Calculated properties

rhombohedral VFe11Si4 (space group R-3m, #166) / r2SCAN / bulk modulus 170 GPa
hexagonal Ag3GaAl3 (space group P6_3/m, #176) / r2SCAN / volume 16.7 Å³ per atom